Task: estimate the PBEsol result for barium replacing potassium (Ba_{K}) (next to 3 As, 6 K and 1 P) in K₄ZnAsP [R3m] (1 in 16).
Answer: energy of substitution -0.3 eV

Q: What does r2SCAN give for a neutral germanium vacancy (V_{Ge}) in HfFeGe [P4/nmm] (24-atom cell)?
A: The average outward relaxation of the first-neighbor shell around the defect is -0.281 angstrom and the largest host-atom relaxation distance is 0.459 angstrom.